DFT results

When ordered SnS1.5Se0.5 in C2/m (+1% biaxial strain parallel to (001)) is calculated with r2SCAN+D3(BJ), the a is 16.30 Å, the b-axis length is 3.741 Å, the c lattice constant is 12.45 Å, the density is 4.666 g/cc, the average nearest-neighbor distance ⟨dNN⟩ is 2.583 Å and the minimum first-shell distance around Sn is 2.545 Å.